DFT results

Q: What does PBEsol on HSE06 geometries give for arsenic substituting for aluminum in sapphire (alumina) (charge -1, spin 1/2, about C3 symmetry, nucleus: Al with 6 O at 1.87 to 1.98 Å, 3.19 Å from the atom with the most spin)?
A: The ²⁷Al nuclear quadrupole coupling constant (NQCC) is 2.16 MHz and the N↑ − N↓ in the atom's Voronoi cell is 0.012 electrons.

Q: What does PBEsol on HSE06 geometries give for interstitial C in wurtzite AlN in P63mc (charge +1, spin 1/2, about Cs symmetry, nucleus: Al with 4 N at 1.85 to 1.91 Å, 1.91 Å from the atom with the most spin)?
A: The ²⁷Al nuclear quadrupole coupling constant (NQCC) is 16.0 MHz and the N↑ − N↓ in the atom's Voronoi cell is 0.013 electrons.